DFT results

formula  case  method  remark  binding energy offset of the aluminum 2p3/2 photoemission peak from the substrate's own peak [eV]  initial-state Al 2p3/2 chemical shift referenced to the substrate signal [eV]  core-hole screening contribution to the Al 2p3/2 BE shift relative to the substrate signal [eV]
bare non-crystalline Al$_2$O$_3$  surface Al atom (bonded to 4 O, and to C of the adsorbate; 0.9 Å below the adsorbate-free surface's top heavy atom) beside reacted AlMe3 (split into C2H6Al (on Al and O) and CH3 (on Al)), adsorption density 0.90 nm⁻²  r2SCAN ΔSCF on r2SCAN+rVV10 geometries  its lab check passed, but had no case like this; one small patch, and a learned potential made the glass; other products may be lower  -0.40  -0.38  -0.02